Computed values

Q: What does PBEsol ΔSCF on r2SCAN+rVV10 geometries give for a surface C atom (bonded to 3 H and O; level with the surface's top heavy atom; one of 8 alike) of α-cristobalite SiO2(101) with 4.9 OCH3 per nm² (remark: its lab check passed, but had no case like this)?
A: The core-level C 1s binding energy (from the vacuum level, calibrated to one measured line) is 291.05 eV.

Q: What does PBEsol ΔSCF on r2SCAN+rVV10 geometries give for a C atom (bonded to H and 2 C; one of 5 alike) of intact adsorbed benzaldehyde on half-monolayer (2×1) phase of O in triply coordinated sites on Mo(110) (at a coverage of 0.89/nm²) (remark: its lab check passed, but had no case like this)?
A: The core-level C 1s binding energy (from the Fermi level, calibrated to one measured line) is 283.94 eV.